Simulation summary

With DFT (PBEsol), we obtain for the scandium arsenide ScAs (P63/mmc) (started as wurtzite) a density of states within about 0.2 eV of the Fermi level of 0.073 states/eV per atom and an energy relative to the rocksalt structure of 265.2 meV/atom.